Computed values

Crystal	Symmetry	System	measured	Theory	Remark	Result
As1 Br1 Se1	P21/m	-	-	r2SCAN+D3(BJ)-ATM	-	volume 26.9 Å³ per atom
Sb3 Ti2 Zn1	P-4m2	-	-	PBEsol	-	elastic constant C33 183.7 GPa; elastic constant C44 58.63 GPa; Drude plasma energy (mean over directions) 3.488 eV; Drude plasma energy (in the basal plane) 3.988 eV; Drude plasma energy (along c) 2.167 eV; resistivity times mean free path, ρλ (mean over directions) 16.58 10⁻¹⁶ Ω m²
ScAl3N4	P3m1	-	-	LDA	-	volume 11.1 Å³ per atom
Ba4As2HBr	R-3m	-1.5% biaxial strain in the (0001) plane	-	r2SCAN	-	strain normal to the (0001) plane 2.186 %
Al1 Na1 S2	R3m	-	-	r2SCAN	-	volume 18.0 Å³ per atom
t-elemental selenium	-	+1% uniaxial strain along [0001]	unstrained Se (trigonal, P3121): highest zone-centre phonon 237 cm⁻¹ (A1 Raman)	r2SCAN+D3(BJ)	without LO-TO splitting	highest zone-center phonon frequency 232 cm⁻¹
MnFe2Sn	Fm-3m	-	-	PBEsol+DMFT	not the ground state	largest lasting moment of a d shell in the paramagnet 2.998 μB; largest instantaneous moment of a d shell 3.271 μB
As1 Ru1 Ta1	F-43m	-	-	PBEsol	-	elastic constant C44 83.26 GPa; Poisson's ratio (Hill average) 0.349; longitudinal speed of sound in a polycrystal 5.148 km/s; transverse speed of sound in a polycrystal 2.481 km/s; elastic Debye temperature 321.7 K
Ag1 Sn2	I4/mcm	-	-	PBEsol	-	volume 23.0 Å³ per atom
C4O6	P21/c	at 8 GPa	-	HSE06+D3(BJ)	-	theoretical smallest direct gap 5.219 eV
B2 TiCo	Pm-3m	+4.5% shear strain between [001] and [110]	-	PET-OMat-S (machine-learned potential)	-	energy relative to the unstrained cell 5.569 meV/atom; shear stress 2.969 GPa
Au3 Cu5	Cmmm	at 6 GPa	-	r2SCAN	-	lattice constant a 7.382 Å; lattice constant b 7.637 Å; lattice constant c 3.792 Å; density 14.12 g/cm³; mean distance to the nearest neighbour 2.608 Å; shortest distance from Au to its first shell of neighbours 2.579 Å